ωB97M-V//ωB97X-D3(BJ) predicts that the gas-phase dissociative electron attachment e⁻ + Cr(CO)5(SMe2) → Cr(CO)4(SMe2)⁻ + CO (remark: not checked against measurements) has a thermochemical threshold at 0 K of 0.30 eV.